Cu₈ScBa (R3̄m, rhombohedral), no spin / r²SCAN / ρ_calc: 6.51 g/cm3 / E_coh per atom: 3.74 eV atom⁻¹ / electronic density of states at the Fermi level N(E_F): 0.503 per eV per atom
PtCa (Pm3̄m, cubic) / r²SCAN+rVV10 / ρ_calc: 9.56 g/cm3 / E_coh per atom: 5.05 eV atom⁻¹ / electronic density of states at the Fermi level N(E_F): 0.243 per eV per atom
Sn₂TlCl₅ (I4/mcm, tetragonal) / r²SCAN+rVV10 / ρ_calc: 4.73 g/cm3 / signed distance to the hull of all other phases (positive above): -17 meV per atom / E_coh per atom: 3.22 eV atom⁻¹
Rb3YF6 (P21/c) / r²SCAN / ρ_calc: 3.66 g/cm3 / signed distance to the hull of all other phases (positive above): 9 meV per atom / E_coh per atom: 4.73 eV atom⁻¹
skutterudite RhAs₃ / r²SCAN+rVV10 / ρ_calc: 7.15 g/cm3 / signed distance to the hull of all other phases (positive above): -61 meV per atom / E_coh per atom: 4.25 eV atom⁻¹ [experiment: density = 7.21 g/cm³ (skutterudite, 298 K, X-ray density)]
Pt₂Mg₂Ba (I4/mmm, tetragonal) / r²SCAN / ρ_calc: 8.43 g/cm3 / E_coh per atom: 4.19 eV atom⁻¹ / electronic density of states at the Fermi level N(E_F): 0.334 per eV per atom
Cu₄YLa (Immm, orthorhombic) / r²SCAN / ρ_calc: 6.88 g/cm3 / signed distance to the hull of all other phases (positive above): 11 meV per atom / E_coh per atom: 4.15 eV atom⁻¹ / electronic density of states at the Fermi level N(E_F): 0.54 per eV per atom
TlLiO₂ (R3̄m, rhombohedral) / r²SCAN+rVV10 / ρ_calc: 6.84 g/cm3 / signed distance to the hull of all other phases (positive above): 515 meV per atom / E_coh per atom: 3.22 eV atom⁻¹
SrHI (P4/nmm, tetragonal) / vdW-DF-cx / ρ_calc: 4.78 g/cm3 / signed distance to the hull of all other phases (positive above): -49 meV per atom [experiment: density = 4.43 g/cm³ (PbClF type, 298 K)]
CoLaSi (P4/nmm, tetragonal) / r²SCAN / ρ_calc: 6.18 g/cm3 / signed distance to the hull of all other phases (positive above): -69 meV per atom / E_coh per atom: 5.08 eV atom⁻¹ / electronic density of states at the Fermi level N(E_F): 0.30 per eV per atom
TiUO₅ (C2/c, monoclinic) / r²SCAN+rVV10 / ρ_calc: 6.74 g/cm3 / signed distance to the hull of all other phases (positive above): -16 meV per atom / E_coh per atom: 6.91 eV atom⁻¹
RhPtGa3 (P3m1) / r²SCAN / ρ_calc: 10.64 g/cm3 / signed distance to the hull of all other phases (positive above): 46 meV per atom / E_coh per atom: 4.55 eV atom⁻¹ / electronic density of states at the Fermi level N(E_F): 0.32 per eV per atom